Computed values

- c-silicon, molybdenum on a lattice site (MoSi), charge -1, spin 1/2, about D2d symmetry, nucleus: Si with 4 Si at 2.35 to 2.36 Å, 4.51 Å from the atom with the most spin, mean of 8 alike: DD-PBE0 on HSE06 geometries N↑ − N↓ in the atom's Voronoi cell 0.000 electrons